compound, symmetry, functional, stiffness coefficient c44 [GPa], stiffness coefficient c55 [GPa], stiffness coefficient c66 [GPa], stiffness coefficient c15 [GPa], stiffness coefficient c25 [GPa], stiffness coefficient c35 [GPa]
GaCa2Ge, No. 11, DFT (r2SCAN), 43.4, 29.2, 39.9, -4.6, 0.3, 2.0